Simulation summary

interstitial chlorine in a stack of amorphous Al2O3 sandwiched between Mo(110) electrodes, 2.6 Å from the outermost electrode layer at interface 1, areal density 8.9×10¹³ cm⁻²
functional: r2SCAN
remark: one site in one model
defect-to-electrode electron transfer (Bader charge analysis): -0.48
shortest interatomic distance from the Cl atom to a bonded neighbor, Al: 2.34 Å
net Bader charge of the Cl atom: -0.78 e

interstitial O in a stack of orthorhombic Hf0.5Zr0.5O2 between TiN(111) electrodes with 5.6 more O per nm², 1.2 Å from the electrode's outer plane at interface 1, 6.3×10¹³ per cm²
functional: HSE06
remark: one site in one model; the defect moves or rebonds away from this site; run without spin
defect-to-electrode electron transfer (Bader charge analysis): -0.01
net Bader charge of the O atom: -1.41 e

Al substituting for Hf in a Ti3AlC(001)/monoclinic HfO2(001)/Ti3AlC(001) stack, interface 1, 2.8 Å from the electrode's outermost plane, site with 6 O neighbours, 7.5×10¹³ per cm²
functional: r2SCAN
remark: one site in one model
defect-to-electrode electron transfer (Bader charge analysis): -0.11
shortest interatomic distance from the Al atom to a bonded neighbor, O: 1.77 Å
net Bader charge of the Al atom: 2.58 e

interstitial hydrogen in a monoclinic ZrO2(010) stack between TiN(001) electrodes, enriched by 5.5 O per nm², 2.0 Å from the outermost electrode layer at interface 1, areal density 9.2×10¹³ cm⁻²
functional: PBEsol
remark: one site in one model
defect-to-electrode electron transfer (Bader charge analysis): 0.34
net Bader charge of the H atom: 0.59 e